Computed values

When the gas-phase dissociative electron attachment e⁻ + CMe4 → tBu + CH3⁻ (parent molecule: neopentane) is calculated with PBE0-D3(BJ)//ωB97X-D3(BJ) (remark: not checked against measurements), the thermochemical threshold at 0 K is 3.54 eV. When a pair made of a C vacancy and a C vacancy in 4H-silicon carbide (4H polytype, charge +1, spin 1/2, on the hexagonal site of C and the quasi-cubic site of C, about Cs symmetry) is calculated with PBEsol on HSE06 geometries, the total net spin on carbon atoms is 0.35 electrons and the total net spin on silicon atoms is 0.65 electrons. When CN_ad → C_ad + N_ad on Al/Ni-terminated NiAl(110) is calculated with rev-vdW-DF2, the C-N bond length in the transition state (breaking bond) is 2.01 Å, the magnitude of the imaginary frequency at the transition state in the rigid-slab approximation is 286 1/cm, the net Bader charge on the adsorbate in the activated complex is -2.87 e and the ΔZPE‡ (forward) is -0.05 eV. We ran r²SCAN molecular dynamics on the recoil ejection of CH from the surface of diamond(111), with one H on each top C atom (kick along the outward normal to the group CH as a whole, which has 3 C-C bonds to the surface and whose C lies 1.10 Å below the highest atom, 0.88 nm² cell at 0 K, one trajectory after a recoil of 15.74 eV) and found that its upward displacement of the CH after 3.66 fs is 0.530 Å, its upward displacement of the CH after 8.2 fs is 1.04 Å, its upward displacement of the CH after 15.63 fs is 1.55 Å, its upward displacement of the CH after 26.13 fs is 2.01 Å, its upward displacement of the CH after 38.13 fs is 2.52 Å and its upward displacement of the CH after 50.13 fs is 3.06 Å. We ran DFT-PBEsol on a F-on-C substitution in rock-salt tantalum carbide (remark: not checked against measurements) and found that its V_rel is 4.9 Å^3, its strain derivative of the formation energy under tensile biaxial strain in the (001) plane is -176 meV/% and its dE_f/dε (uniaxial stress ∥ [100], tensile ε > 0) is -76 meV/%. We ran DFT-r2SCAN on interstitial H in amorphous InGaZnO4 (charge +1, as a hydroxyl whose O is bonded to Zn at 1.94 Å, In at 2.09 Å, with the next O 1.91 Å from H) (remark: a learned potential made the glass; this method's wavenumbers just missed their lab check) and found that its harmonic O-H stretching frequency is 3586 1/cm, its R_O-H is 0.972 Å and its net Bader charge of H is 0.61 e. We ran r²SCAN+rVV10 on pseudomorphic Ru on Ta(110) (2 monolayers) and found that its work function Φ is 4.80 eV, its shortest interfacial bond length to substrate Ta is 2.64 Å, its Bader charge q per atom, first atomic layer is -0.38 e, its magnitude of the Hirshfeld spin population N↑ − N↓ per atom in the top layer is 0.97 μ_B and its E_d − E_F of the surface layer is -1.23 eV. We ran ωB97X-D3(BJ) on the pre-reaction complex in the gas-phase reaction of HfCl4 with cyclo[OSiH2OSiH2] to give Hf(OSiH2OSiH2Cl)Cl3 (singlet; second reactant: a molecular model of a siloxane ring of two Si; surface modeled: silica) and found that its entropy relative to the separated reactants at 298 K and 1 bar is -144.5 J/(mol K) and its sum of Hirshfeld charges on the atoms of the first reactant is -0.14 e. We ran r²SCAN+rVV10//rev-vdW-DF2 on CH3C(CH)OH* on Mo(110) (remark: the same calculation in rev-vdW-DF2 missed its lab check) and found that its formation energy E_f with respect to gaseous CH4, H2O and H2 is 1.80 eV. When the etch step (*O)2SiF(OH) + H2O(g) → (*O)SiF(OH)2 + *OH (H2O breaking the Si-O back bond) on α-quartz SiO2(0001) with 9.7 geminal silanols per nm² (1.44 nm² cell) is calculated with transition-state theory on ωB97M-V//r²SCAN+rVV10 (remark: r2SCAN+rVV10 missed its lab check on barriers; a higher saddle may lie on the way), the log10 of the rate per vacant site in s⁻¹ for barrier crossing from the gas phase, 1 Torr and 25 °C is -16.5, the log10 of the rate per vacant site in s⁻¹ for barrier crossing from the gas phase, 1 Torr and 250 °C is -8.7, the log10 of the rate per vacant site in s⁻¹ for barrier crossing from the gas phase, 1 Torr and 600 °C is -4.3, the log10 of the unimolecular rate constant in s⁻¹ at 25 °C, adsorbed state to transition state is -13.8, the log10 of the unimolecular rate constant in s⁻¹ at 250 °C, adsorbed state to transition state is -2.9 and the log10 of the unimolecular rate constant in s⁻¹ at 600 °C, adsorbed state to transition state is 3.0. When Pd(OH)4²⁻ (aq) (square planar, singlet) is calculated with B3LYP-D4/C-PCM with no outer waters, the highest vibrational wavenumber in the harmonic approximation is 3794 1/cm. We ran rev-vdW-DF2//r²SCAN+rVV10 on the etch step (*Si)SiF3 + HCl(g) → *SiH + SiClF3(g) (HCl breaking the last Si-Si back bond; once the site has reacted with 2 F2) on Si(100)-(2×1), with one F on each dimer atom (1.18 nm² cell) (remark: r2SCAN+rVV10 missed its lab check on barriers; may include the relief of strain in an etched pit) and found that its E(TS) − E(adsorbed products) is 2.70 eV. When the reaction [C5H7O2]* + Hf(NEtMe)4 → NEtMe* + [C5H7O2]Hf(NEtMe)3* (Hf(NEtMe)4 = tetrakis(ethylmethylamido)hafnium) at a full inhibitor layer of acetylacetone (enol) (bound by Hacac + OH* → C5H7O2* + H2O; 3.3 per nm²), less one molecule per cell, on amorphous HfO2 with 6.7 OH per 100 Å² of surface (1.19 nm² cell) is calculated with rev-vdW-DF2//r²SCAN+rVV10 (remark: not checked against measurements; one patch of a glass that a learned potential made; other bonds change too), the final-state energy with products adsorbed, relative to reactants at infinite separation is 0.28 eV. We ran ωB97M-V/SMD//B3LYP-D4 on the second transition state in the aqueous cleavage of the Sn-O bond of Sn(CH3)(OH)2-OSn(OH)2CH3 (a cluster model of a tin-oxo resist) by H3PO4 (3 further explicit waters, etchant at 1 mol/L, a path on which the metal first binds the new group; at this point: 3 H transfers) and found that its Sn(central)–O(leaving) Wiberg index is 0.65, its IAO partial charge of the central Sn is 1.83 e and its charge of the departing O atom in the intrinsic atomic orbital basis is -1.00 e. We ran scalar-relativistic Hartree-Fock on a neutral Be atom interacting with a neutral Tl atom in vacuum (lowest electronic state found, relative to the separate atoms) (remark: not checked against measurements) and found that its interaction energy ΔE_int at 0.15 Å is 9332.8 eV, its interaction energy ΔE_int at 0.2 Å is 5185.4 eV, its interaction energy ΔE_int at 0.25 Å is 3212.9 eV, its interaction energy ΔE_int at 0.3 Å is 2127.7 eV, its interaction energy ΔE_int at 0.35 Å is 1457.6 eV and its interaction energy ΔE_int at 0.4 Å is 1025.3 eV. We ran DFT-HSE06 on a N vacancy in boron nitride (BN) (F-43m, No. 216) (in its lowest form at each charge) (remark: not checked against measurements) and found that its algebraically smallest eigenvalue of P_ij, the elastic dipole tensor, in the -1 charge state with E_F at the valence-band edge (positive if the crystal expands) is -13.7 eV, its intermediate principal double-force moment of the defect (elastic dipole, positive = expansive), charge -1, Fermi level at the top of the valence band is -13.7 eV and its largest principal value of the elastic dipole tensor in charge state -1 with the Fermi level at the VBM (positive for lattice expansion) is 18.9 eV.